DFT results

InGaZnO<sub>4</sub> (amorphous, low density, 5.53 g/cm³), Zn atom (bonded to 4 O; 3.68 Å from the defect) at interstitial H (charge +1; as a hydroxyl; nearest metals In at 2.5 Å, Zn at 2.6 Å, Zn at 2.8 Å, Ga at 2.9 Å and Zn at 3.2 Å) by HSE06 on r²SCAN geometries (remark: such values missed their lab check; a learned potential made the glass) → nuclear quadrupole coupling constant C_Q of ⁶⁷Zn -27.7 MHz